Simulation summary

r²SCAN + T-matrix and Boltzmann transport gives a Sn(As) center in zinc-blende AlAs (space group No. 216) (q = -1, without phonon-carrier scattering) (remark: this method missed its lab check on dopants that give free carriers; the defect's scattering is probably a little low) a defect concentration for a 10% reduction in lattice thermal conductivity at 300 K of 4.4e+18 per cm³ and a defect concentration for a 50% reduction in lattice thermal conductivity at 300 K of 6.8e+19 per cm³.
PW6B95-D3(BJ)//ωB97X-D3(BJ) predicts that the gas-phase protolysis IrF6 + HI → IrF5I + HF (remark: the same calculation in ωB97M-V missed its lab check on activation energies; strong spin-orbit coupling is left out) has a transition-state enthalpy at 298 K (relative to the separated reactants, quartet path, step 1 of 2) of 3.4 kJ/mol.
HSE06 on r²SCAN geometries (VASP) predicts that Bi on Si's site at the single Shockley stacking fault (3,1) on (0001) in SiC (space group P63mc) (4H polytype, Zhdanov numbers counted towards the Si face, charge +1, relative to its hexagonal site in the bulk on the polar fault's lower-energy side) (remark: not checked against measurements; uncertain by about 0.005 eV from the potential step across the fault) has a site energy E_site in cubic (ABC) stacking at a distance of 0.9 Å from the central plane of the fault in the anion-face direction of 0.076 eV, a site energy ΔE in a hexagonal (h) stacking environment, 1.6 Å from the centre of the planar defect towards the cation-terminated face of 0.081 eV and a site energy ΔE in a hexagonal (h) stacking environment, 4.1 Å from the centre of the planar defect towards the cation-terminated face of 0.077 eV.
HSE06 + Boltzmann transport with a constant mean free path predicts that Hf2Pd (space group I4/mmm) (r2SCAN structure) (remark: the same calculation in r2SCAN missed its lab check) has a 295 K Hall concentration (unsigned, from the mean Hall coefficient) of 4.29 ×10²² cm⁻³ and a Hall mobility μH at 295 K per nanometer of mean free path of 1.21 cm²/(V s).
RPBE//rev-vdW-DF2 gives I2 adsorbed on Si-terminated MnP-type RhSi(011) (axes b < a < c) (remark: the same calculation in rev-vdW-DF2 missed its lab check on binding energies; some starts fell apart, so it may be short-lived) an adsorption free energy in the harmonic approximation at 200 °C and 10 Pa of 0.55 eV, an adsorption free energy in the harmonic approximation at 300 °C and 10 Pa of 0.78 eV and an adsorption free energy in the harmonic approximation at 400 °C and 10 Pa of 1.01 eV.
ωB97M-V//ωB97X-D3(BJ) predicts that the gas-phase dissociation Ru(Me-amd)2(CO)2⁻ → Ru(Me-amd)(CO)2 + Me-amd⁻ (Me-amd: N,N'-dimethylacetamidinato) (remark: not checked against measurements) has a dissociation energy at 0 K of 1.61 eV.
rev-vdW-DF2//r²SCAN+rVV10 gives the reaction [C5H14NSi]* + HfCp2Cl2 → Cl* + [C5H14NSi]Hf(C5H5)2Cl* (HfCp2Cl2 = dichlorobis(cyclopentadienyl)hafnium) at a full inhibitor layer of (dimethylamino)trimethylsilane (bound by SiMe3(NMe2) → SiC5H14N* + ½ H2; 1.9 per nm²) on pristine Ru(0001) (1.57 nm² of surface per supercell) (remark: not checked against measurements) an E(adsorbed products) − E(separated reactants) of 0.20 eV.
r2SCAN gives an extra Mg atom in amorphous SiO2 of ordinary density, built by bond switching (mean over cells' lowest sites) (remark: not checked against measurements; the glass is a bond-switching model) a transition level ε(+2/0) measured from the VBM of 3.52 eV.
PBE0-D3(BJ)//ωB97X-D3(BJ) gives the gas-phase DI channel e⁻ + CrOCl → 2e⁻ + CrCl⁺ + O (remark: not checked against measurements) a thermodynamic energy threshold E_thr at 0 K of 12.95 eV.
r²SCAN+rVV10 gives the reaction [C5H7O2]* + Mo(C6H6)2 → [C5H7O2]Mo(C6H6)* + C6H6 at a full inhibitor layer of acetylacetone (enol) (bound by Hacac + OH* → C5H7O2* + H2O; 3.6 per nm²), less one molecule per cell, on amorphous Al2O3 with 7.2 OH per nm² (1.11 nm² cell) (remark: an unconfirmed saddle; one patch of a glass that a learned potential made; the slab has a lower form) an atoms-in-molecules (AIM) charge of the reacting O atom at the transition state of -1.15 e and an atoms-in-molecules (AIM) charge of the reacting Mo atom at the transition state of 1.44 e.
optB88-vdW//rev-vdW-DF2 gives the dissociation of adsorbed SiO into adsorbed O and Si on the Ni/Si-terminated NiSi(111) surface (remark: not checked against measurements) a reaction energy relative to isolated adsorbed species, without coadsorbate interactions of -0.21 eV.
DLPNO-CCSD(T)/CBS//B3LYP-D4 plus ωB97M-V/SMD solvation gives the aqueous cleavage of the Ge-Sn bond of GeH3-SnH3 (a cluster model of GeSn) by OH⁻ (3 further explicit waters, etchant at 1 mol/L, direct path with no adduct) (remark: this method missed its lab check) a relative Gibbs energy of the pre-reactive complex (25 °C, separated reactants as zero) of 31.6 kJ mol⁻¹, a Gibbs free energy change from the isolated reactants to the first transition state, where the germanium–oxygen bond forms and the germanium–tin bond breaks, at 25 °C of 82.8 kJ mol⁻¹, a relative Gibbs energy ΔG of the intermediate (bond cleaved, incoming group bound to the central atom, 25 °C, separated reactants as zero) of 58.7 kJ mol⁻¹, a ΔG(separated reactants → TS2) at 25 °C (H transfer) of 108.2 kJ mol⁻¹ and a G(product complex) − G(separated reactants) at 25 °C of 46.5 kJ mol⁻¹.
ωB97X-D3(BJ) gives gaseous ZrCl3(OSiMe3)⁻ (doublet, anion of: trichloro(trimethylsiloxo)zirconium) a ZPE correction of 3.226 eV.
HSE06 ΔSCF on r²SCAN+rVV10 geometries gives an S atom (in a molecule with no bond to the surface; bonded to H and C; accepting an H bond from O) of intact adsorbed PhSH on α-cristobalite SiO2(101) surface with 4.9 single silanol groups per nm² (θ = 0.61 nm⁻²) (remark: its lab check passed, but had no case like this) a S 2p3/2 BE (vs. E_vac of the adsorbate-free surface, one-point calibration to experiment) of 169.26 eV.
a collision-limit estimate on ωB97M-V//PBE0-D3(BJ) predicts that the gas-phase reaction GaBr3(PH3) → GaBr3 + PH3 (remark: not checked against measurements) has an upper bound on log10(k∞/s⁻¹) at 200 °C of 10.8, an upper bound on log10(k∞/s⁻¹) at 300 °C of 11.9 and an upper bound on log10(k∞/s⁻¹) at 400 °C of 12.7.
r2SCAN gives a Zn(C) center in C (space group No. 227) (net charge -2 e) an onsite force constant Φii of the zinc atom along any direction of 37.9 eV/Å².